DFT results

1. SbTeBr (space group P3m1): N12 electron effective mass 0.19 electron masses
2. tetragonal Sc3 Zr1 (space group #123), (110) facet, 11.3 Å film: HSEsol (remark: doubtful: it includes the strain energy of another functional's geometry) surface energy 1.31 J/m²